Simulation summary

At the r2SCAN level, Sr(HF2)2 in Fddd, No. 70 shows a density of 3.19 g/cm³, an energy above competing phases of -24 meV/atom and a cohesive energy of 4.23 eV/atom.